Computed values

According to optB88-vdW, substitutional Re on the Mn site in K₂MnCl₄Br₂ (I4/mmm, No. 139) (1 of 4 replaced) (remark: doubtful: it includes the strain energy of another functional's geometry) has a substitutional energy of 1.46 eV.

At the hybrid DFT (HSE06) level, substitutional Rb on the Cs site in Cs₂SrCdAs₂ (P4̄m2, No. 115) (1 of 8 replaced) shows a substitutional energy of 0.07 eV.